Calculated properties

r2SCAN+rVV10 run on Co2TiTe3 (P21/m) finished: nearest-neighbour bond length d(Co–Te) = 2.53 Å, nearest-neighbour bond length d(Co–Ti) = 2.59 Å
DFT-r2SCAN run on MgAgAs-type TmAuSn finished: nearest-neighbour bond length d(Au–Sn) = 2.87 Å, nearest-neighbour bond length d(Tm–Au) = 2.87 Å
DFT-r2SCAN run on hexagonal Mg2Hf3Pt3 (P6_3/mcm) finished: distance between nearest magnesium atoms = 2.68 Å, nearest-neighbour bond length d(Hf–Pt) = 2.73 Å
DFT-r2SCAN run on layered Li2Ti3O7 finished: nearest-neighbour bond length d(Ti–O) = 1.75 Å, nearest-neighbour bond length d(Li–O) = 1.95 Å
r2SCAN+rVV10 run on monoclinic Ca6Bi3P (P2_1/c) finished: nearest-neighbour bond length d(Ca–P) = 2.81 Å, nearest-neighbour bond length d(Ca–Bi) = 3.08 Å
DFT-r2SCAN run on CaScB12 (P4/mmm) finished: distance between nearest boron atoms = 1.62 Å, nearest-neighbour bond length d(Sc–B) = 2.99 Å, nearest-neighbour bond length d(Ca–B) = 3.01 Å
r2SCAN+rVV10 run on Rb2Pu2ZrTe6 (C2/m) finished: nearest-neighbour bond length d(Zr–Te) = 2.93 Å, nearest-neighbour bond length d(Pu–Te) = 3.13 Å, nearest-neighbour bond length d(Rb–Te) = 3.61 Å
DFT-r2SCAN run on orthorhombic Sc2AlSi (Amm2) finished: nearest-neighbour bond length d(Al–Si) = 2.49 Å, nearest-neighbour bond length d(Sc–Si) = 2.84 Å
DFT-r2SCAN run on orthorhombic MgTiZnIn (Pmmm) finished: nearest-neighbour bond length d(Mg–Zn) = 2.92 Å, nearest-neighbour bond length d(Ti–In) = 2.92 Å
DFT-r2SCAN run on hexagonal Hf3Ti2Al3 (P6_3/mcm) finished: distance between nearest titanium atoms = 2.71 Å, nearest-neighbour bond length d(Ti–Al) = 2.78 Å, nearest-neighbour bond length d(Hf–Al) = 2.81 Å
DFT-r2SCAN run on SrIr4B4 (P42/n) finished: distance between nearest boron atoms = 1.88 Å, nearest-neighbour bond length d(Ir–B) = 2.11 Å, nearest-neighbour bond length d(Sr–B) = 2.92 Å
r2SCAN+rVV10 run on monoclinic C16H10AgClN2O4 (Pc) finished: nearest-neighbour bond length d(C–H) = 1.08 Å, nearest-neighbour bond length d(C–N) = 1.33 Å, distance between nearest carbon atoms = 1.38 Å, nearest-neighbour bond length d(O–Cl) = 1.44 Å, nearest-neighbour bond length d(Ag–N) = 2.21 Å